First-principles data

Formula & Space group & System & Functional & Incompressibility [GPa] \\
\hline
trigonal CuGa$_2$Ni$_3$Ti$_2$ & P3m1 & - & PET-OMat-S (machine-learned potential) & 146 \\
tetragonal CrFeNi$_8$ & P4/m & 1/1 SL & MEAM (force field) & 184 \\